Computed values

At the HSE03 level, TlKSe$_{2}$ in I4/mcm shows an atomic volume of 30 Å3/atom.
At the MACE-MPA-0+D3(BJ) (machine-learned potential) level, VCdI4 in C2/m shows an atomic volume of 34 Å3/atom.